At the r²SCAN level, an O vacancy in amorphous InGaZnO4 of low density (5.53 g/cm³) (168-atom sample no. 1) (remark: a learned potential made the glass; not checked against measurements) shows an average relative energy across all O sites, each only locally relaxed, with the most stable configuration found as zero, charge +2 of 1.63 eV and an energy standard deviation over every O site, q = +2, local relaxation only of 0.73 eV.
At the r²SCAN level, an O vacancy in amorphous In-Zn oxide (In:Zn = 1:3) (153-atom sample no. 4) (remark: a learned potential made the glass; not checked against measurements) shows an average relative energy across all O sites, each only locally relaxed, with the most stable configuration found as zero, charge +2 of 1.34 eV and an energy standard deviation over every O site, q = +2, local relaxation only of 0.59 eV.